First-principles data

HSEsol predicts that ScPt₂Zn (space group P4/mmm) has a calculated VBM–CBM gap of 0.00 eV.

HSE gives a neutral vacant magnesium site (site 1 of 3) in Mg₅Ni₃O₈ (space group R-3m) (periodic cell with 32 atoms) a calculated largest eigenvalue gap in the neighborhood of the Fermi level of 1.124 eV, a net magnetic moment of the simulation cell (spin only) of 10 μ_B and a max. atomic spin moment m_s of 1.700 μ_B.

r²SCAN gives a neutral vacant niobium site (next to 3 Al, 6 Co, 6 Mn and 1 Nb) in Nb₃Mn₅Co₃Al (space group P3m1) (periodic cell with 36 atoms) (remark: doubtful) a DOS near E_F (about ±0.4 eV) of 0.921 states/eV per atom, a spin polarization near E_F of -9.45 %, a net magnetic moment of the simulation cell (spin only) of 8.061 μ_B and a max. atomic spin moment m_s of 2.709 μ_B.

MACE-MPA-0 (machine-learned potential) predicts that hydrogen incorporated on the nitrogen sublattice in molybdenum mononitride (MoN) (space group P3m1) (1/18 substitution) has a substitutional energy of 1.40 eV.

GGA-PBEsol gives rhodium incorporated on the tungsten sublattice in strontium tungstate (SrWO₄) (space group C2/c) (1/4 substitution) (remark: doubtful: it relaxed to a cell whose proportions differ from the given one's by over 8%) a net magnetic moment of the simulation cell (spin only) of 1 μ_B and a max. atomic spin moment m_s of 0.359 μ_B.

PET-OMat-S (machine-learned potential) predicts that a neutral vacant nitrogen site (site 1 of 3) in GaAl₅N₃As₃ (space group P1) (24-atom host supercell, chemical potentials taken from the elemental phases) has a formation energy of 2.48 eV.

r²SCAN predicts that indium incorporated on the aluminum sublattice in delafossite copper aluminum oxide (space group R-3m) (1/13 substitution) has a length of lattice vector a of 2.882 Å, a unit cell dimension c of 16.97 Å, an average of the 6 shortest interatomic distances from the doping site of 2.114 Å and a change in cell volume per atom of 2.780 %.

r²SCAN gives the AuCrTe₂ (11-20) surface (space group R-3m) (film thickness 3.9 Å) a surface energy of 0.39 J/m².

HSE06+BSE gives the Sr₂ZrO₄ (010) surface (space group Pbam) (film thickness 5.1 Å) an electron–hole binding energy of the lowest direct excitonic state of 1.427 eV and an E_X (lowest bright state) of 2.707 eV.

PET-OMat-S (machine-learned potential) predicts that Pb10Mg2Te3Se6S3 (space group I4/mmm) has a largest normal-mode wavenumber at the simulation cell's Brillouin-zone center of 270.3 1/cm.

r²SCAN predicts that the (110) surface of MgNbPt2 (space group P4/mmm) (8.1 Å film) has a calculated VBM–CBM gap of 0.00 eV.

HSE gives the (100) surface of FePdNi4 (space group C2/m) (3.8 Å film) a calculated VBM–CBM gap of 0.00 eV.

vdW-DF-cx gives the BaZn (110) surface (space group Pm-3m) (film thickness 22.6 Å) (remark: doubtful: it includes the strain energy of another functional's geometry) a surface energy of 0.86 J/m².

HSE12s gives the Ra₂TeF₂ (100) surface (space group I4/mmm) (film thickness 8.9 Å) a calculated minimum direct band gap of 0.838 eV.

LDA+U predicts that a neutral O vacancy (site 2 of 3) in FeSO4 (space group Pmn21) (24-atom cell) (remark: not the ground state) has a net magnetic moment of the simulation cell (spin only) of 16 μ_B and a max. atomic spin moment m_s of 3.805 μ_B.

optPBE-vdW gives the Ta₃Nb₂W₅ (110) surface (space group P2/m) (film thickness 4.7 Å) a vacuum work function of 4.18 eV.

GGA-PBEsol gives the Pd₂ZnIn₂ (100) surface (space group P4/mbm) (film thickness 6.9 Å) a surface energy of 1.44 J/m².

r²SCAN gives a neutral Ir vacancy (next to 2 Ir and 10 Ni) in Ir3Ni5 (space group Cmmm) (32-atom cell) a mean radial displacement of the defect's first coordination shell (positive outward) of -0.028 Å and a maximum host-atom displacement of 0.039 Å.

PET-OMat-S (machine-learned potential) gives yttrium incorporated on the barium sublattice in Ba₄Ca₅ (space group I4/mmm) (1/12 substitution) a substitutional energy of 0.68 eV.

GW (G0W0 from r2SCAN) gives silver incorporated on the lithium sublattice in lithium manganese(III) oxide (LiMnO₂) (space group Fddd) (1/8 substitution) a calculated largest eigenvalue gap in the neighborhood of the Fermi level of 2.068 eV and a calculated gap between the highest occupied and lowest unoccupied levels of 2.068 eV.

MACE-MPA-0 (machine-learned potential) predicts that a neutral vacant copper site in RuCuAl₄ (space group P4/mmm) (24-atom host supercell, chemical potentials taken from the elemental phases) has a formation energy of 1.14 eV.

PBEsol+D3(BJ) gives the RbO₄Br (100) surface (space group Pnma) (film thickness 14.1 Å) an EA of 3.25 eV.

GGA-PBEsol predicts that a neutral vacant cobalt site in Sc₂Co₆B (space group Fm-3m) (periodic cell with 36 atoms) (remark: doubtful) has a spin polarization near E_F of -10.22 % and a net magnetic moment of the simulation cell (spin only) of 4.571 μ_B.

EV93 predicts that Mn₄GaAl₃ (space group Pmmm) has a DOS near E_F (about ±0.4 eV) of 0.557 states/eV per atom, a spin polarization near E_F of -36.42 % and a max. atomic spin moment m_s of 2.663 μ_B.